First-principles data

rubidium germanium tribromide (RbGeBr3) [Pna21] by r2SCAN+rVV10 -> vibrational free energy (50 K) 14 meV/atom, vibrational free energy (100 K) 4 meV/atom, vibrational free energy (200 K) -32 meV/atom, vibrational free energy (298 K) -79 meV/atom, vibrational free energy (600 K) -270 meV/atom, vibrational free energy (1000 K) -582 meV/atom
lithium guanidinate (CH4LiN3) [P21/c] by r2SCAN+rVV10 -> vibrational free energy (50 K) 210 meV/atom, vibrational free energy (100 K) 209 meV/atom, vibrational free energy (200 K) 205 meV/atom, vibrational free energy (298 K) 198 meV/atom, vibrational free energy (600 K) 154 meV/atom, vibrational free energy (1000 K) 58 meV/atom
Sm2SCl4 [C2/c] by r2SCAN meta-GGA -> vibrational free energy (50 K) 29 meV/atom, vibrational free energy (100 K) 25 meV/atom, vibrational free energy (200 K) 4 meV/atom, vibrational free energy (298 K) -27 meV/atom, vibrational free energy (600 K) -167 meV/atom, vibrational free energy (1000 K) -412 meV/atom
RhBiO3 [R3c] by r2SCAN meta-GGA -> vibrational free energy (50 K) 58 meV/atom, vibrational free energy (100 K) 56 meV/atom, vibrational free energy (200 K) 45 meV/atom, vibrational free energy (298 K) 26 meV/atom, vibrational free energy (600 K) -70 meV/atom, vibrational free energy (1000 K) -254 meV/atom
Zn4P6N12S [I-43m] by r2SCAN meta-GGA -> vibrational free energy (50 K) 102 meV/atom, vibrational free energy (100 K) 101 meV/atom, vibrational free energy (200 K) 96 meV/atom, vibrational free energy (298 K) 85 meV/atom, vibrational free energy (600 K) 23 meV/atom, vibrational free energy (1000 K) -110 meV/atom
ordered PbZr0.75Ti0.25O3 [P1] by r2SCAN meta-GGA -> vibrational free energy (50 K) 52 meV/atom, vibrational free energy (100 K) 48 meV/atom, vibrational free energy (200 K) 33 meV/atom, vibrational free energy (298 K) 9 meV/atom, vibrational free energy (600 K) -102 meV/atom, vibrational free energy (1000 K) -307 meV/atom
YOCl [R-3m] by r2SCAN+rVV10 -> vibrational free energy (50 K) 49 meV/atom, vibrational free energy (100 K) 48 meV/atom, vibrational free energy (200 K) 36 meV/atom, vibrational free energy (298 K) 15 meV/atom, vibrational free energy (600 K) -88 meV/atom, vibrational free energy (1000 K) -282 meV/atom
Ba2YF7 [P21/c] by r2SCAN meta-GGA -> vibrational free energy (50 K) 39 meV/atom, vibrational free energy (100 K) 36 meV/atom, vibrational free energy (200 K) 21 meV/atom, vibrational free energy (298 K) -5 meV/atom, vibrational free energy (600 K) -124 meV/atom, vibrational free energy (1000 K) -342 meV/atom
AlPt2 [Pnma] by r2SCAN meta-GGA -> vibrational free energy (50 K) 30 meV/atom, vibrational free energy (100 K) 25 meV/atom, vibrational free energy (200 K) 4 meV/atom, vibrational free energy (298 K) -28 meV/atom, vibrational free energy (600 K) -169 meV/atom, vibrational free energy (1000 K) -415 meV/atom
Cd3Na2Br8 [C2/m] by r2SCAN+rVV10 -> vibrational free energy (50 K) 18 meV/atom, vibrational free energy (100 K) 10 meV/atom, vibrational free energy (200 K) -20 meV/atom, vibrational free energy (298 K) -62 meV/atom, vibrational free energy (600 K) -235 meV/atom, vibrational free energy (1000 K) -524 meV/atom
SmLiO2 [P21/c] by r2SCAN meta-GGA -> vibrational free energy (50 K) 62 meV/atom, vibrational free energy (100 K) 61 meV/atom, vibrational free energy (200 K) 52 meV/atom, vibrational free energy (298 K) 35 meV/atom, vibrational free energy (600 K) -53 meV/atom, vibrational free energy (1000 K) -225 meV/atom
VMg30CaO32 [P4/mmm] by r2SCAN+U -> vibrational free energy (50 K) 73 meV/atom, vibrational free energy (100 K) 73 meV/atom, vibrational free energy (200 K) 68 meV/atom, vibrational free energy (298 K) 57 meV/atom, vibrational free energy (600 K) -11 meV/atom, vibrational free energy (1000 K) -157 meV/atom
potassium hexafluorotechnetate(IV) (K2TcF6) [P-3m1] by r2SCAN meta-GGA -> vibrational free energy (50 K) 45 meV/atom, vibrational free energy (100 K) 42 meV/atom, vibrational free energy (200 K) 25 meV/atom, vibrational free energy (298 K) -1 meV/atom, vibrational free energy (600 K) -120 meV/atom, vibrational free energy (1000 K) -336 meV/atom
NiMgSi2O6 [C2/c] by r2SCAN+U -> vibrational free energy (50 K) 91 meV/atom, vibrational free energy (100 K) 90 meV/atom, vibrational free energy (200 K) 85 meV/atom, vibrational free energy (298 K) 74 meV/atom, vibrational free energy (600 K) 9 meV/atom, vibrational free energy (1000 K) -128 meV/atom
LiPdAlF6 [P-31c] by r2SCAN meta-GGA -> vibrational free energy (50 K) 61 meV/atom, vibrational free energy (100 K) 60 meV/atom, vibrational free energy (200 K) 51 meV/atom, vibrational free energy (298 K) 34 meV/atom, vibrational free energy (600 K) -54 meV/atom, vibrational free energy (1000 K) -227 meV/atom
chromium(III) oxide chloride (CrOCl) [Pmmn] by r2SCAN+U+rVV10 -> vibrational free energy (50 K) 62 meV/atom, vibrational free energy (100 K) 61 meV/atom, vibrational free energy (200 K) 52 meV/atom, vibrational free energy (298 K) 35 meV/atom, vibrational free energy (600 K) -53 meV/atom, vibrational free energy (1000 K) -226 meV/atom
ordered Mg0.5Zn0.5S [P3m1] by r2SCAN meta-GGA -> vibrational free energy (50 K) 42 meV/atom, vibrational free energy (100 K) 40 meV/atom, vibrational free energy (200 K) 25 meV/atom, vibrational free energy (298 K) 1 meV/atom, vibrational free energy (600 K) -113 meV/atom, vibrational free energy (1000 K) -322 meV/atom
AuSrBaAs [F-43m] by r2SCAN+rVV10 -> vibrational free energy (50 K) 14 meV/atom, vibrational free energy (100 K) 4 meV/atom, vibrational free energy (200 K) -30 meV/atom, vibrational free energy (298 K) -76 meV/atom, vibrational free energy (600 K) -262 meV/atom, vibrational free energy (1000 K) -569 meV/atom
MgCdTeSe [R3m] by r2SCAN+rVV10 -> vibrational free energy (50 K) 25 meV/atom, vibrational free energy (100 K) 18 meV/atom, vibrational free energy (200 K) -7 meV/atom, vibrational free energy (298 K) -44 meV/atom, vibrational free energy (600 K) -199 meV/atom, vibrational free energy (1000 K) -465 meV/atom
ZrMn6Sn6 [P6/mmm] by r2SCAN meta-GGA -> vibrational free energy (50 K) 26 meV/atom, vibrational free energy (100 K) 21 meV/atom, vibrational free energy (200 K) -1 meV/atom, vibrational free energy (298 K) -34 meV/atom, vibrational free energy (600 K) -180 meV/atom, vibrational free energy (1000 K) -433 meV/atom
CmHCl2 [R3m] by r2SCAN+rVV10 -> vibrational free energy (50 K) 72 meV/atom, vibrational free energy (100 K) 68 meV/atom, vibrational free energy (200 K) 52 meV/atom, vibrational free energy (298 K) 28 meV/atom, vibrational free energy (600 K) -82 meV/atom, vibrational free energy (1000 K) -281 meV/atom
Mo2La5O12 [P1] by r2SCAN+U -> vibrational free energy (50 K) 56 meV/atom, vibrational free energy (100 K) 54 meV/atom, vibrational free energy (200 K) 43 meV/atom, vibrational free energy (298 K) 24 meV/atom, vibrational free energy (600 K) -72 meV/atom, vibrational free energy (1000 K) -257 meV/atom
titanous chloride (TiCl3) [C2/c] by r2SCAN+U+rVV10 -> vibrational free energy (50 K) 36 meV/atom, vibrational free energy (100 K) 33 meV/atom, vibrational free energy (200 K) 15 meV/atom, vibrational free energy (298 K) -12 meV/atom, vibrational free energy (600 K) -138 meV/atom, vibrational free energy (1000 K) -364 meV/atom
Sr3MgGeN4 [Pnna] by r2SCAN meta-GGA -> vibrational free energy (50 K) 56 meV/atom, vibrational free energy (100 K) 54 meV/atom, vibrational free energy (200 K) 42 meV/atom, vibrational free energy (298 K) 22 meV/atom, vibrational free energy (600 K) -78 meV/atom, vibrational free energy (1000 K) -267 meV/atom
Ba2P7Cl [P21/m] by r2SCAN+rVV10 -> vibrational free energy (50 K) 41 meV/atom, vibrational free energy (100 K) 37 meV/atom, vibrational free energy (200 K) 18 meV/atom, vibrational free energy (298 K) -9 meV/atom, vibrational free energy (600 K) -135 meV/atom, vibrational free energy (1000 K) -361 meV/atom
ZrGeO4 [I41/a] by r2SCAN meta-GGA -> vibrational free energy (50 K) 77 meV/atom, vibrational free energy (100 K) 76 meV/atom, vibrational free energy (200 K) 70 meV/atom, vibrational free energy (298 K) 57 meV/atom, vibrational free energy (600 K) -17 meV/atom, vibrational free energy (1000 K) -169 meV/atom
ZnSr2AsN [P21/m] by r2SCAN meta-GGA -> vibrational free energy (50 K) 34 meV/atom, vibrational free energy (100 K) 30 meV/atom, vibrational free energy (200 K) 11 meV/atom, vibrational free energy (298 K) -19 meV/atom, vibrational free energy (600 K) -152 meV/atom, vibrational free energy (1000 K) -388 meV/atom
NpHg2O4 [P-1] by r2SCAN+rVV10 -> vibrational free energy (50 K) 45 meV/atom, vibrational free energy (100 K) 40 meV/atom, vibrational free energy (200 K) 21 meV/atom, vibrational free energy (298 K) -7 meV/atom, vibrational free energy (600 K) -134 meV/atom, vibrational free energy (1000 K) -359 meV/atom
Fe2Ba2OSe2F2 [I4/mmm] by r2SCAN meta-GGA -> vibrational free energy (50 K) 31 meV/atom, vibrational free energy (100 K) 27 meV/atom, vibrational free energy (200 K) 8 meV/atom, vibrational free energy (298 K) -22 meV/atom, vibrational free energy (600 K) -157 meV/atom, vibrational free energy (1000 K) -395 meV/atom
SnFe3Li2O8 [Cc] by r2SCAN+U -> vibrational free energy (50 K) 70 meV/atom, vibrational free energy (100 K) 69 meV/atom, vibrational free energy (200 K) 62 meV/atom, vibrational free energy (298 K) 49 meV/atom, vibrational free energy (600 K) -28 meV/atom, vibrational free energy (1000 K) -185 meV/atom
Cu6YO8Br [Fm-3m] by r2SCAN meta-GGA -> vibrational free energy (50 K) 61 meV/atom, vibrational free energy (100 K) 59 meV/atom, vibrational free energy (200 K) 48 meV/atom, vibrational free energy (298 K) 30 meV/atom, vibrational free energy (600 K) -62 meV/atom, vibrational free energy (1000 K) -240 meV/atom
Sr4P2Se [Fd-3m] by r2SCAN+rVV10 -> vibrational free energy (50 K) 25 meV/atom, vibrational free energy (100 K) 20 meV/atom, vibrational free energy (200 K) -4 meV/atom, vibrational free energy (298 K) -39 meV/atom, vibrational free energy (600 K) -189 meV/atom, vibrational free energy (1000 K) -449 meV/atom